| Compound | Space group | Functional | Result |
|---|---|---|---|
| Au4 Sn1 Zn4 | I4/m, tetragonal | r²SCAN | Fermi-level density of states g(E_F) in the presence of SOC 0.30 per eV per atom |
| Ge1 La3 Pt8 | R3m, rhombohedral | r²SCAN | Fermi-level density of states g(E_F) in the presence of SOC 0.49 per eV per atom |
| Rh2 Sn1 Ti2 | P4/mbm, tetragonal | r²SCAN | Fermi-level density of states g(E_F) in the presence of SOC 0.23 per eV per atom |
| Ir4 Mg1 Sn6 | I4̄2m, tetragonal | r²SCAN | Fermi-level density of states g(E_F) in the presence of SOC 0.17 per eV per atom |
| Y2Pd2Sn | P4/mbm | r²SCAN | Fermi-level density of states g(E_F) in the presence of SOC 0.50 per eV per atom |
| Ir1 Rh2 V3 | Ima2, orthorhombic | r²SCAN | Fermi-level density of states g(E_F) in the presence of SOC 0.52 per eV per atom; cohesive energy E_c including the spin-orbit interaction 5.61 eV/atom |
| Nb2 Pd9 Sb1 | P4/mmm, tetragonal | r²SCAN | Fermi-level density of states g(E_F) in the presence of SOC 0.46 per eV per atom |
| Au1 La6 Pt5 | C2/m, monoclinic | r²SCAN | Fermi-level density of states g(E_F) in the presence of SOC 0.51 per eV per atom |